First-principles data

PBEsol on HSE06 geometries predicts that Na on Ga's site in zinc-blende GaAs (F-43m) (charge -1, spin 1/2, about C3v symmetry, nucleus: As with 3 Ga at 2.40 to 2.41 Å and 1 Na at 2.65 Å, 4.55 Å from the atom with the most spin, mean of 3 alike) has a ⁷⁵As nuclear quadrupole coupling constant of -110 MHz and a local spin population from Voronoi analysis of 0.021 electrons.